Calculated properties

a mean-field microkinetic model on RPBE//rev-vdW-DF2 (worse than guessing on published processes) predicts that the thermal ALD cycle NbCl₅ → purge → SiH₂I₂ → purge for NbSi₂ on the Si-terminated (10-12) surface of NbSi₂ (doses: 10 Pa for 2 s then 100 Pa for 10 s, with 5 s purges) (remark: this model missed its lab check; some by-products' volatility is assumed; saturation is unsure, as dense layers rebuild the surface; no growth of NbSi2; that may be false, as this functional puts deposition too far uphill; the amount may depend on the film's assumed reach) has a net number of Nb atoms deposited per unit area per cycle at 400 °C of 0.057 atoms/nm² and a net number of Si atoms deposited per unit area per cycle at 400 °C of 0.11 atoms/nm².